DFT results

The reaction HfCl4 → HfCl3* + Cl* on O-precovered Mo(110) (θ = 0.5 ML, threefold hollows, 2×1 structure) (cell footprint 1.12 nm²) was studied in rev-vdW-DF2//r2SCAN+rVV10 (remark: not checked against measurements), where its ΔE, separated reactants → adsorbed products equals -2.34 eV.
gaseous CuCl(NH3) (name: amminechlorocopper) was studied in ωB97M-V//ωB97X-D3(BJ) (remark: not checked against measurements), where its electron affinity (vertical) equals 0.16 eV, its adiabatic electron affinity equals 0.21 eV and its vertical electron detachment energy of the anion equals 0.20 eV.
A freestanding 1.69-nm-thick (111)-oriented thin film of AlPt (P213) (24 atomic layers thick, inequivalent surfaces, Pt termination on top, cleaved 0.87 Å above the next Al plane, current in the [10-1] direction at 300 K) was studied in r²SCAN (remark: not checked against measurements), where its ballistic conductance per unit width G/W equals 4.17 G₀/nm, its ballistic conductance per unit cross-sectional area equals 0.191 ×10¹⁵ S/m², its bulk-normalized ballistic conductance per area equals 0.977 and its conductivity relative to bulk at the same constant relaxation time equals 0.505.
Within transition-state theory on rev-vdW-DF2//r2SCAN+rVV10 (no better than guessing on published processes), the initial uptake of bis(ethylcyclopentadienyl)ruthenium after the inhibitor chlorotrimethylsilane (100 Pa; a full layer wherever it stays) on bare TiN(100) surface relative to an amorphous Si3N4 surface with NH2 and NH densities of 4.3 and 4.3 nm⁻² (precursor pressure of 10 Pa) (remark: this method missed its lab check on sticking probabilities; first steps on ideal surfaces, not a film's selectivity; one patch of a glass that a learned potential made; the limits are for a further step that takes 1 s or no time; the slab has a lower form; this approach missed its lab check on selectivity) is found to have a lower bound on log₁₀(r_TiN(100)/r_Si3N4) at 150 °C of 14.8, a lower bound on log₁₀(r_TiN(100)/r_Si3N4) at 250 °C of 12.1, a lower bound on log₁₀(r_TiN(100)/r_Si3N4) at 350 °C of 10.2, a log10 of the TiN(100)/Si3N4 uptake rate ratio, upper limit, at 150 °C of 18.7, a log10 of the TiN(100)/Si3N4 uptake rate ratio, upper limit, at 250 °C of 15.2 and a log10 of the TiN(100)/Si3N4 uptake rate ratio, upper limit, at 350 °C of 12.9.
a single adatom of Co on the Pt(111) substrate capped with one pseudomorphic Ag layer was studied in GGA-PBEsol (remark: not checked against measurements; the added element's arrangement is assumed), where its activation energy for adatom hopping along the easiest direction equals 0.071 eV.
A sodium-for-zinc substitution in sphalerite (zinc sulphide) (charge-state-specific ground-state geometry) was studied in r²SCAN (remark: not checked against measurements), where its principal value of the isotropic elastic dipole tensor, P, for q = -1 and EF = E_VBM (positive = expansive) equals 5.5 eV.
adsorbed CHNH2 on the Si-terminated (011) facet of IrSi (axes chosen so that b < a < c) was studied in rev-vdW-DF2, where its q_Bader(ads) equals -0.87 e, its work function shift on adsorption at 1 adsorbate per 1.57 nm² equals -0.61 eV and its largest harmonic frequency of the adsorbed species equals 3365 cm-1.
Within r²SCAN, near-interfacial V_O in an amorphous SiO2/InGaZnO4 bilayer, both layers amorphous (within a-SiO2, 5.6 Å beyond interface 1, first shell of 2 Si) (remark: one site in one model; shallow levels aren't counted) is found to have a thermodynamically stable charge state for all Fermi levels in the gap of amorphous InGaZnO4 of 2 e.
A selenium-for-nitrogen substitution in α-silicon nitride (substituting at Wyckoff site 6c with 3 Si around it at a mean 1.73 Å, best-case growth environment for doping, Se at -0.77 eV and N at -2.23 eV versus their elemental reservoirs) was studied in r2SCAN with HSE06 band edges (remark: not converged with the cell's size; not checked against measurements), where its formation energy E_f of the defect with charge +1 for a Fermi level at the top of the valence band equals 1.18 eV, its formation energy E_f of the defect with charge 0 for a Fermi level at the top of the valence band equals 5.61 eV, its formation energy E_f of the defect with charge -1 for a Fermi level at the top of the valence band equals 9.67 eV, its formation energy E_f of the defect with charge -2 for a Fermi level at the top of the valence band equals 14.63 eV and its defect formation enthalpy with the Fermi energy at midgap equals 4.24 eV.
The reaction P=O + H2O → P(OH)-OH of one molecule with one P=O bond in BPSG dielectric containing three boron and two phosphorus atoms per 14 silicon atoms (represented by Si28B6P4O75) (site-averaged over 3 representative bonds) was studied in r2SCAN+rVV10 (remark: this method missed its lab check on reaction energies; the glass is a bond-switching model), where its E(product) − E(empty glass) − E(free molecule) equals -0.08 eV.
Within HISS, the O-site F dopant in a-InGaZnO4 (O position with first-shell Ga at 1.89, 1.89 Å and In at 2.20 Å in the undefected host, EF at the CB minimum, (1/2)F2 and (1/2)O2 as energy references) (remark: a learned potential made the glass; not checked against measurements; one site in one model) is found to have a formation energy in charge state +1 of -0.49 eV and a formation energy in charge state -1 of 0.26 eV.
Within HSE06 ΔSCF on r2SCAN+rVV10 geometries, an O atom (in CH3O2; bonded to H and C) of reacted HCOOH (turned into CH3O2 (with H from the slab, on Si)) on hydrogen-passivated Si0.5Ge0.5(100)-2×1 surface (one H on each dimer atom) (coverage = 0.82/nm2) (remark: one random arrangement of the alloy; other products may be lower) is found to have an O 1s core-electron binding energy (CEBE) from the adsorbate-free substrate's vacuum level on a scale anchored to one measured line of 537.42 eV.
Within GGA-PBEsol, a perovskite (SrHfO3)_8 cell with 1 O missing and Y occupying 2 of the Hf positions (lowest-energy configuration found, zero stress, space group Pm, pseudocubic axes with a ≤ b ≤ c) (remark: not checked against measurements) is found to have a lattice constant a of 4.083 Å, a b lattice parameter of 4.115 Å, a c-axis lattice constant of 4.123 Å, a V_cell/Z of 69.29 Å^3, an avg. ∠M–X–M (X = anion linking MX₆ octahedra) of 154.4 degrees and a largest deviation of α, β or γ from 90° of 0.6 degrees.
Within CCSD(T)//ωB97X-D3(BJ), the gas-phase dissociative ionization e⁻ + MoCl(NMe2) → Mo(NMe2) + Cl⁺ + 2 e⁻ (remark: not checked against measurements) is found to have a 0 K thermochemical limit for the reaction of 17.54 eV.
Within r2SCAN+rVV10//rev-vdW-DF2, scission of surface-bound Al(CH3)3Cl into surface-bound Al(CH3)2Cl and CH3 on Rh(211) (remark: the same calculation in rev-vdW-DF2 missed its lab check; a pose with a barely broken bond is lower; the slab's lower magnetic state isn't used) is found to have an Ea from the adsorbed reactant of 0.12 eV.
The step along [001] on the (110) surface of RuAl (Pm-3m) (unreconstructed, one layer high, from the vicinal (430) surface with terraces 14.7 Å wide, lowest-energy edge termination in PBEsol at midway chemical potentials, whose least coordinated atom is Al with 8 neighbours, with 0.5 more Al atoms per period than the crystal and its terraces would have, for the Al atom with 8 neighbours within 3.09 Å) was studied in GGA-PBEsol, where its z − z_bulk (z along the outward normal of the vicinal surface) equals -0.10 Å and its average bond length change relative to bulk equals -2.1 %.